Simulation summary

PBEsol run on SnGeSe2 (space group Cm) finished: lattice parameter a = 7.023 angstrom, b-axis length = 4.056 angstrom, lattice parameter c = 27.03 angstrom
WC run on Cs2SiH6 (space group P-3m1) finished: calculated max. energy gap near E_F = 2.010 eV, calculated energy gap between occupied and unoccupied states = 2.010 eV
optB88-vdW run on CuGaAl (space group P4/nmm), (100) surface, 10.2 Å film (remark: doubtful) finished: electron work function = 4.75 eV
PBEsol run on Ti (space group P6/mmm), Zr substituting for Ti (14-fold site), 1 in 36 finished: ΔE_sub = 0.26 eV
MS-PBEl run on LiNi2P2 (space group I4/mmm, #139), neutral P-site vacancy, 25-site supercell finished: DOS within ~0.4 eV of E_F = 0.525 states/eV per atom
mTASK run on Ga4Bi3Sb (space group P-43m) finished: DOS within ~0.4 eV of E_F = 0.039 states/eV per atom
PBEsol run on MgPtPdAg (space group Pmmm, #47), neutral antisite Pd on the Pt sublattice, 32-site supercell finished: DOS within ~0.4 eV of E_F = 0.427 states/eV per atom
HSE06 run on Rb2PdO2 (space group Immm, #71), (010) surface, 9.2 Å thick finished: calculated band gap = 1.31 eV
PBEsol run on WSi2C3 (space group P3m1), Sn substituting for C (next to 1 Si and 3 W), 8.33% Sn (remark: doubtful: the cells may differ in a second way, such as a distortion that only some of them made, so their differences needn't come from the stated change) finished: DOS within ~0.4 eV of E_F = 0.278 states/eV per atom
B1WC run on ZnTiN2 (space group I-42d, #122) finished: calculated max. energy gap near E_F = 2.809 eV, calculated energy gap between occupied and unoccupied states = 2.809 eV
HSE06 run on MgZn6O7 (space group I-4m2, #119), Al replacing Zn (site 1 of 3), with 16.7% aluminum finished: calculated max. energy gap near E_F = 1.455 eV, calculated energy gap between occupied and unoccupied states = 0.000 eV
r2SCAN+rVV10 run on NbW3S6Se2 (space group P-6m2, #187) finished: lattice parameter a = 3.233 angstrom, lattice parameter c = 25.22 angstrom
HSE06 run on La3GeS2 (space group Immm, #71), (010) surface, 8.9 Å thick (remark: doubtful: it includes the strain energy of another functional's geometry) finished: γ_surf = 0.64 J m-2
r2SCAN run on NbIr8 (space group I4/mmm, #139), (110) surface, 11.6 Å thick finished: average distance from each atom to its closest neighbor = 2.681 angstrom, z_max − z_min of the slab's atomic positions = 9.523 angstrom, separation of the closest pair of atoms = 2.655 angstrom
HISS run on AgCoCl3 (space group Cmc21), sheet, 1 layer (remark: not the ground state) finished: maximum site-projected spin moment = 2.691 Bohr magnetons
rVV10 run on Ga3AlNAs3 (space group Pmm2, #25) finished: calculated energy gap between occupied and unoccupied states = 0.018 eV
DD-r2SCANH run on Cd2SnO4 (space group Pbam, #55) finished: calculated band gap = 2.83 eV
r2SCAN run on ScPdAuZn (space group F-43m, #216), (110) surface, 6.8 Å thick finished: γ_surf = 1.21 J m-2
rev-vdW-DF2 run on La2GeI2 (space group R-3m, #166), 2D form, 2-layer slab finished: electron affinity χ = 4.63 eV
vdW-DF-cx run on LuScO3 (space group Pnma, #62), (100) surface, 8.4 Å thick finished: electron affinity χ = 2.60 eV
LDA run on Ti2CF2 MXene finished: DOS within ~0.2 eV of E_F = 0.364 states/eV per atom
PBEsol run on Sc3RhCo2 (space group P4/mmm, #123), (101) surface, 8.9 Å thick (remark: doubtful) finished: DOS within ~0.2 eV of E_F = 0.666 states/eV per atom, spin polarization near E_F = 15.37 %
CAM-B3LYP run on CuGa4AlTe8 (space group P-42m), neutral Te interstitial, 28-atom cell finished: calculated max. energy gap near E_F = 2.632 eV, calculated energy gap between occupied and unoccupied states = 2.632 eV
HSE06 run on Nb2W, thin (001)-oriented layer, approx. thickness 10 Å, Ta instead of the outermost Nb finished: electron work function = 4.09 eV